[r2SCAN-D4//ωB97X-D3(BJ)] the gas-phase dissociative electron attachment e⁻ + Mo(PMe3)2 → Mo(PMe3)⁻ (as loosely held pieces) + PMe3 (remark: not checked against measurements): thermodynamic threshold (T = 0 K) = 0.64 eV
[CCSD(T)//ωB97X-D3(BJ)] gas-phase dissociative electron attachment e⁻ + TePhCl → TePh⁻ + Cl (remark: not checked against measurements): thermodynamic threshold (T = 0 K) = 0.45 eV
[PBE0-D3(BJ)//ωB97X-D3(BJ)] gas-phase dissociative ionization e⁻ + MnCp(C2Me2)(CO) → MnCp(CO) + MeC≡CMe⁺ + 2 e⁻, C2Me2: 2-butyne (remark: not checked against measurements; a ground state's spin is unsure): thermodynamic threshold (T = 0 K) = 10.14 eV
[PBE0-D3(BJ)//ωB97X-D3(BJ)] the gas-phase dissociative ionization e⁻ + Pt(OH)(hfac) → Pt(hfac) + OH⁺ + 2 e⁻, hfac: hexafluoroacetylacetonato (remark: not checked against measurements): thermodynamic threshold (T = 0 K) = 16.39 eV